Within LAK on r²SCAN geometries, an O atom (neighbours Ga at 1.86 Å (which has 4 O), Ga at 1.89 Å (3 O), Zn at 1.91 Å (4 O); 3.02 Å from the defect) at an O vacancy holding one H (charge 0; as H on metal; the missing O was bonded to 1 In, 1 Ga and 1 Zn; nearest metals In at 2.0 Å, Zn at 2.2 Å, Ga at 2.4 Å, Zn at 3.1 Å and Zn at 3.2 Å) in In-Ga-Zn oxide (amorphous, 1:1:2 metal atomic ratio) (remark: a learned potential made the glass; it may ionize in a larger cell; this form is never the stable one in HSE06) is found to have a s-channel spin population in the atom's projector augmented-wave sphere of 0.006 electrons and a p-projected spin density integrated over the atomic PAW sphere of 0.034 electrons.

Within rev-vdW-DF2, an ordered monolayer of the phosphonic acid C18H39O3P (R-PO(OH)2 → RPO3H* + H*, R = octadecyl, H* on a surface anion) on pristine α-Al2O3(1-102) (molecular coverage 2.74 nm⁻², 2 per periodic cell) (remark: not checked against measurements; protons moved, so the layer isn't quite the equation's product) is found to have a SAM formation energy per molecule vs the unfunctionalized surface and gas-phase precursor (negative if exothermic) of -5.33 eV and a ΔE_rxn per unit area (vs uncoated surface + gas, negative if exothermic) of -14.6 eV/nm².

Vacancy-mediated Re diffusion in cubic NiAl in Pm-3m, #221 (replacing aluminum, with an aluminum-site vacancy as its partner) was studied in PBEsol on r²SCAN geometries (remark: the same calculation in r2SCAN missed its lab check; an upper bound), where its Ea for diffusion at constant cv equals 2.00 eV.

The reaction Si-H + H2S → Si-SH + H2 of one molecule with one Si-H bond in amorphous H12Si108 (a-Si:H, 10 at.% H) (one bond, 1.5 Å, low-TS site, attacked Si: 1 H, 3 Si, leaving H: 1 Si) was studied in r²SCAN+rVV10 (remark: a learned potential made the glass; some cells of the glass have a lower form; the highest of 3 saddles; a higher saddle may lie on the way; the gap nearly closes, so one determinant may be unreliable), where its transition-state ΔZPE with respect to the free molecule and the bare glass equals -0.05 eV.

Within HSE06 on r²SCAN geometries, an O atom (bonded to 3 Ga; to 4 Ga without the defect; 2.51 Å from the defect) at interstitial H (charge -1; as a hydroxyl; nearest metals Ga at 2.4 Å, Ga at 2.5 Å, Ga at 2.7 Å, Ga at 2.9 Å and Ga at 3.2 Å) in non-crystalline Ga2O3 (remark: such values missed their lab check; a learned potential made the glass; metals trap two of the electrons; includes a lasting rearrangement of the glass) is found to have a NQCC C_Q for ¹⁷O of 5.78 MHz.

Within PBEsol at r²SCAN's lattice, the (O_N + O_N) complex in cubic BN in F-43m, #216 (charge 0, Cs symmetry, atom: the defect's O with the shorter distance to its nearest B, with 3 B as neighbours) is found to have a highest local vibrational mode (LVM) frequency with only this atom allowed to move of 832 cm^-1.

the gas-phase dissociative electron attachment e⁻ + GeH3(OSiMe3) → GeH2(OSiMe3) + H⁻ was studied in CCSD(T)//ωB97X-D3(BJ) (remark: not checked against measurements), where its thermodynamic threshold (T = 0 K) equals 2.85 eV.

The (Ge_Zr + Ga_Zr) complex in monoclinic ZrO2 (charge -1, atom: Ga with 5 O at 1.92 to 2.07 Å, part of the defect) was studied in r²SCAN ΔSCF (remark: such values missed their lab check, which had only other elements), where its Ga 2p XPS chemical shift vs. Ga on the Zr site (q = -1) equals 0.01 eV, its initial-state term of ΔEB(Ga 2p) (reference: Ga on the Zr site, defect charge -1) equals 0.02 eV and its core-hole screening contribution to the Ga 2p binding-energy shift with respect to substitutional Ga_Zr with charge -1 equals -0.01 eV.

Within r2SCAN, an O atom (bonded to 2 In and 1 Zn; 3.05 Å from the defect) at an O vacancy (charge +2; the missing O was bonded to 2 In, 1 Ga and 1 Zn; nearest metals In at 2.1 Å, Zn at 2.3 Å, Ga at 2.5 Å, In at 2.7 Å and In at 3.4 Å) in In-Ga-Zn oxide (amorphous, 4:2:3 metal atomic ratio) (remark: such values missed their lab check; a learned potential made the glass) is found to have a NQCC C_Q for ¹⁷O of 5.49 MHz and an EFG tensor asymmetry of 0.54.

Within r²SCAN ΔSCF on r²SCAN+rVV10 geometries, an Al atom (bonded to 3 O, and to Cu of the surface) of intact adsorbed Al(OMe)3 on bare Cu(111) (coverage 1.14 per nm²) (remark: its lab check passed, but had no case like this; its calibration, in a metal, may not carry over) is found to have an Al 2p3/2 BE (vs. EF, one-point calibration to experiment) of 72.93 eV.

Re on Mg's site in MgO in Fm-3m (charge -1) was studied in r2SCAN, where its off-center displacement of Re equals 0.00 Å.

[Ag(C3H4N2)(H2O)3]⁺(aq) + C3H4N2(aq) ⇌ [Ag(C3H4N2)2]⁺(aq) + 3 H2O (ligand, in any protonation state: pyrazole) was studied in LC-ωPBE-D3(BJ)/SMD//B3LYP-D4 with no outer waters (remark: the same calculation in ωB97M-V/SMD missed its lab check; the method's mean absolute error on like measurements is 10.4 log units), where its common logarithm of the equilibrium binding constant at 25 °C equals 8.2.

A Si atom (bonded to 1 H at 1.51 Å, 1 O at 1.67 Å and 2 Si at 2.34 to 2.37 Å; bonded to the added H; 0.5 Å into the Si from the interface) at an O vacancy with added 2 H (charge 0; at the interface) in a stack of Si(001)–HfO2 interface was studied in HSE06 ΔSCF (remark: atoms' shifts narrowly missed their lab check; one small model of the interface; the frozen core made Si's shifts 12% too large in test molecules), where its Si 2p chemical shift relative to the same atom in the absence of the defect equals -0.61 eV.

the F_O defect in a-Ga-Zn-O (Ga/Zn = 5/1) was studied in r2SCAN (remark: a learned potential made the glass; not checked against measurements), where its standard deviation of the ε(+1/-1) transition level across defect sites equals 0.24 eV.

Cd on Si's site in 4H-SiC in P63mc (4H polytype, charge +1, spin 3/2, on the hexagonal site of Si, about C3v symmetry, nucleus: Cd with 4 C at 2.17 to 2.18 Å, part of the defect, 2.17 Å from the atom with the most spin) was studied in PBEsol on HSE06 geometries, where its net unpaired spin inside the atomic Voronoi polyhedron equals 0.211 electrons.

An In atom (with a share of the trapped electrons; neighbours O at 2.10, 2.25, 2.25, 2.44 and 2.44 Å; nearest metal In at 2.78 Å; 3.85 Å from the defect) at interstitial H (charge -1; as a hydroxyl; nearest metals In at 2.7 Å, In at 2.7 Å, In at 2.9 Å, In at 3.3 Å and In at 3.3 Å) in amorphous In-Zn mixed oxide with a molar In-to-Zn ratio of 5:1 was studied in LAK on r²SCAN geometries (remark: such values missed their lab check, which had only other elements; a learned potential made the glass; metals trap two of the electrons, and in HSE06 such forms are almost never as stable as charge +1; includes a lasting rearrangement of the glass), where its ¹¹⁵In NMR quadrupolar coupling parameter C_Q equals -282 MHz and its EFG tensor asymmetry equals 0.47.